First-principles data

B and Y co-doped wurtzite AlN (8.33% and 8.33% of cation sites, respectively), stress-free, one quasi-random Al40B4Y4N48 cell
functional: r²SCAN
remark: the same calculation in r2SCAN+rVV10 missed its lab check
thickness coupling coefficient kt²: 8.2 %